Calculated properties

| compound | space group | system | theory | remark | result |
|---|---|---|---|---|---|
| O vacancy with 2 N in place of 2 O beside it near the interface of amorphous Al2O3 on β-Ga2O3(-201) | - | interface 1, 1.1 Å deep in β-Ga2O3 | HSE06 | one site in one model; involves a charge at which two N have bonded as N2 or its anion; the defect moves or rebonds away from this site | net spin magnetic moment in charge state +4 0.00 Bohr magnetons |
| amorphous Zn2SiO4 network | - | reaction Zn-O + HCl → Zn-Cl + H-O of one molecule with one Zn-O bond, at one 2.04 Å bond chosen for a low-lying TS, where the attacked Zn has 5 O neighbors and the leaving O has 1 Si and 2 Zn, at 104° and 125° to the bond | PBE0-D3(BJ) on r2SCAN+rVV10 geometries | the same calculation in r2SCAN+rVV10 missed its lab check on reaction energies; a learned potential made the glass; other bonds change too; the search is unsure in glasses with a metal; the molecule falls apart with no barrier; includes a settling of the glass itself | net reaction energy E_rxn (reference: molecule in vacuum and empty glass matrix, negative values favorable) -1.74 eV |
| P63mc phase of InN incorporating 2.0×10²¹ Te atoms per cm³ in place of 6.25% of its N atoms | - | periodically repeated neutral dopants, lattice constants fixed at the undoped r2SCAN values, no SOC | r²SCAN | the same calculation in HSE06 missed its lab check | optical effective mass for E ∥ c (pure host, rigid bands, equal electron count) 0.549 m_0; free-carrier optical mass for light polarized perpendicular to c (rigid-band host, equal electron concentration) 0.590 m_0 |
| A-lanthanum oxide | - | Hf_La-V_O, charge +1, on the O site with 6 La at 2.73 Å, atom: O with 1 Hf at 2.04 Å and 3 La at 2.43 to 2.48 Å, 2.0 Å from the defect | r²SCAN | leaves out electrons in basins with no nucleus | ground-state q_Bader(O) -1.36 e; shift in the QTAIM atomic charge of O from its value in the defect-free crystal 0.00 e |
| amorphous Ga2O3 | - | Ga atom (bonded to 6 O; 3.47 Å from the defect) at an O vacancy holding one H (charge +1; as H on metal; the missing O was bonded to 3 Ga; nearest metals Ga at 1.6 Å, Ga at 2.8 Å, Ga at 3.0 Å, Ga at 3.1 Å and Ga at 3.3 Å) | HSE06 on r2SCAN geometries | such values missed their lab check; a learned potential made the glass | gallium-71 quadrupolar coupling C_Q 23.4 MHz |
| substitutional iron (Fe_Ga) near the interface in an amorphous Al2O3-on-InGa3Zn2O8 stack, both layers amorphous | - | distance to interface 1 = 0.4 Å, in a-InGa3Zn2O8, O coordination number 4 | HSE06 | one site in one model; the glass itself may hold the carrier; includes a wider rearrangement of the stack; not converged with the cell's size; an unsure charge correction; includes rebonding | ε_vert(+3→+2) − E_VBM(a-InGa3Zn2O8) 2.41 eV; reorganisation energy released in charge state +2 after vertical charge transition from +3 1.63 eV; configuration-coordinate difference ΔQ between the +3 and +2 charge states 5.0 amu^½ Å |
| ordered Hf0.5Zr0.5O2 | #7 | Si_Hf-O_i, polar orthorhombic phase, Hf and Zr in alternate (001) planes, charge +2, at a 4-fold site of O, C1 symmetry, local vibrational mode: the 2nd highest of 5 | HSE06 at r2SCAN's lattice | its lab check passed, but had no case like this | harmonic frequency ω 934 1/cm |
| Pb_W point defect in suspended monolayer 2H-WSe2 | - | - | r2SCAN+rVV10 | such values missed their lab check | (+/0) CTL above the VBM 0.06 eV; (+/0) CTL below the CBM 1.65 eV; ε(+1/0) − E_vac -5.29 eV; (0/-) CTL above the VBM 0.92 eV; (0/-) CTL below the CBM 0.78 eV; ε(0/-1) − E_vac -4.42 eV |
| otherwise H-covered Si(110) | - | band of the rock of GeH3 bonded to Si (mixed with the motion of the slab's own bonds; 2 modes per cell) at the reacting site before the step GeH3* → GeH* + H2(g) (at two bonded surface atoms (Si-GeH3 and Si-H)), 1.3 nm² cell | rev-vdW-DF2 | not checked against measurements | integrated IR absorption intensity per cell, polarised along the surface normal 1.7 km/mol |
| Mo adatom defect in free-standing monolayer MoSi2N4 | - | - | HSE06 | not checked against measurements | E_form (neutral, bcc Mo reference) 5.26 eV |
| NiSi | Pnma | As-C pair (As on Si's site and C off-centre on a vacant Ni site), MnP type structure, 96-site supercell | PBEsol on rescaled r2SCAN geometries | not checked against measurements; may include binding to the vacancy beside C; the interaction reaches far, so further shells and periodic images may matter; only an order of magnitude, with no vibrational entropy | log₁₀ Keq for the pairing reaction X + Y ⇌ XY at 100 °C (dilute limit, concentrations normalized per host atom) 4.0; log₁₀ Keq for the pairing reaction X + Y ⇌ XY at 400 °C (dilute limit, concentrations normalized per host atom) 2.5 |
| isolated Zr adatom on Ir(100) | - | - | transition-state theory on PBEsol with r2SCAN+rVV10's prefactor | the same calculation in r2SCAN+rVV10 missed its lab check on barriers; the prefactor is assumed, and may be tenfold off | atomic exchange rate per path, adatom with surface atom, at 25 °C 4.1e-19 s⁻¹; atomic exchange rate per path, adatom with surface atom, at 100 °C 6.3e-13 s⁻¹; atomic exchange rate per path, adatom with surface atom, at 250 °C 7.2e-06 s⁻¹; atomic exchange rate per path, adatom with surface atom, at 400 °C 0.058 s⁻¹ |
| dissociation of adsorbed SiH3CH3 into SiH2CH3* and H* on Si-terminated NiSi2(111) bearing 1.7 PF3 per nm² | - | simulation cell of 1.15 nm² in the surface plane | r2SCAN+rVV10//rev-vdW-DF2 | the same calculation in rev-vdW-DF2 missed its lab check on clean surfaces' barriers | intrinsic activation energy of the surface step, from the adsorbed reactant 0.75 eV; TS energy vs. gas-phase reactant 0.44 eV; transition-state energy relative to that on the clean surface, both referenced to the gas phase 0.04 eV |
| HfS2 (hafnium disulfide) | #164 | 1T, (0001)[-1100] shear deformation, relaxed-stress conditions for all other components | optB88-vdW | the same calculation in r2SCAN+rVV10 missed its lab check; the indices depend on the axes' setting, which may be turned 180° about c from the usual one | ideal shear strength τ_max (first peak of true stress vs. strain) 0.86 GPa |
| diamond-cubic Ge | Fd-3m | P on Ge's site next to Sn on Ge's site, in its lowest form at each charge | r²SCAN | - | isotropic elastic dipole in charge state +1 with the Fermi level at the VBM (positive for lattice expansion) 3.6 eV |
| β-silicon nitride | - | Hf_Si-O_i, total magnetic moment 1 μB for q = -1 and 0 μB for q = -2, metastable configuration at q = -1 | HSE06 | one charge is never the lowest (negative U); from an extrapolated curve; such barriers missed their lab check, and real ones can be far lower | classical barrier to hole trapping by the defect in charge state -2, from configuration-coordinate curves 0.34 eV |
| bare GaN(10-10) | - | C atom (in C6H16NSi; bonded to 3 H and C; C-C 1.53 Å) of reacted SiH3(NiPr2) (split into C6H16NSi (on Ga and N) and H (on Ga)), coverage 1.01 per nm² | r2SCAN ΔSCF on r2SCAN+rVV10 geometries | its lab check passed, but had no case like this; other products may be lower | C 1s core ionization energy (relative to the vacuum level of the surface with no adsorbate, calibrated using one experimental peak) 289.77 eV |
| a C dangling bond (backed by three Si) with added Br near the interface of SiO2 on the polar faces of 4H-SiC | - | 0.9 Å into the 4H-SiC from interface 2, the C face, (000-1), of 4H-SiC against SiO2 | HSE06 | one site in one model; the site was built around H, so may be tight; a lower structure may be missing; its depth differs with its charge; not checked against measurements | energy of the passivation reaction with atoms taken from or returned to Br2 molecules, for a Fermi level in the middle of the 4H-SiC band gap (negative when exothermic) -0.25 eV; energy of passivation by HBr with release of 1/2 H2 (exothermic if negative), Fermi level at mid-gap of 4H-SiC 0.29 eV |
| AlN (aluminum nitride) | - | Ge_Al-V_Al, q = -1, S = 1/2, approximate Cs symmetry | r2SCAN on HSE06 geometries | - | spin population summed over all Al atoms 0.00 electrons; spin population summed over all Ge atoms 0.00 electrons; spin population summed over all N atoms 1.00 electrons |
| gaseous GeFBr3 | - | name: tribromofluorogermane | G0W0@ωB97X-D3(BJ)//ωB97X-D3(BJ) | not checked against measurements | negative of the energy of occupied level 9 relative to vacuum, counted from the highest, degenerate levels grouped 24.9 eV; negative of the energy of occupied level 10 relative to vacuum, counted from the highest, degenerate levels grouped 25.7 eV; negative of the energy of occupied level 11 relative to vacuum, counted from the highest, degenerate levels grouped 36.7 eV |
| wurtzite beryllium oxide | - | B_Be-Li_Be, energetically preferred configuration in each charge state | DD-r2SCAN | the pair may not be bound; not checked against measurements | lowest principal elastic dipole moment at charge -2 and EF = Ev (positive sign: defect expands the lattice) 4.7 eV; intermediate principal value of the elastic dipole tensor (positive = expansive) for charge state -2, Fermi level at the VBM 16.6 eV; elastic dipole tensor, max. principal value (q = -2, EF at VBM, > 0 for expansion) 28.1 eV |
| amorphous Al2O3 on amorphous SiO2 | - | O vacancy (charge 0; 2.9 Å into the amorphous SiO2 from the interface; nearest its centre are Si at 1.2 Å, Si at 1.3 Å and O at 2.3 Å) in a stack | PBEsol on HSE06 geometries | atoms' shifts narrowly missed their lab check; one small model of the interface | defect-induced chemical shift of the oxygen 1s binding energy (initial state, one atom, lower-valued of 2 environments at 2.6 Å from the defect centre) 0.07 eV; change in O 1s binding energy on introducing the defect (initial-state model, single atom, higher in value of 2 kinds of site 2.6 Å from the defect centre) 0.14 eV; initial-state O 1s binding energy shift due to the defect, for a single atom 2.9 Å from the defect centre 0.04 eV; initial-state O 1s binding energy shift due to the defect, for a single atom 3.5 Å from the defect centre -0.13 eV; initial-state Si 2p binding energy shift due to the defect, for a single atom 3.7 Å from the defect centre -0.06 eV; defect-induced chemical shift of the silicon 2p binding energy (initial state, one atom, lower-valued of 2 environments at 3.8 Å from the defect centre) 0.13 eV |
| (0001)-oriented wurtzite AlN between short-circuited oxygen-terminated RuO2(101) electrodes | - | 8 cation planes thick, rutile RuO2 strained to fit the film, single domain, polarized from bottom to top, with one N vacancy in the outermost layer at the bottom interface, one per 50 Å², neutral cell, planes counted from the interface that the polarization points away from | r2SCAN+rVV10 | not checked against measurements; an electrode reconstructed; the defect may be spread over several sites | DOS at the Fermi level in cation layer 7 0.0017 per eV per cation; DOS at the Fermi level in cation layer 8 0.014 per eV per cation |
| wurtzite GaN alloyed with Ca and Si at 16.7% and 16.7% of the cation sites, respectively | - | (0001) thin film, in-plane biaxial strain 0%, one Ga32Ca8Si8N48 quasirandom supercell, homogeneous ferroelectric switching along the path through the planar h-BN-like configuration | HSE06 on r2SCAN+rVV10 geometries | not checked against measurements | ferroelectric switching barrier 514.3 meV per formula unit |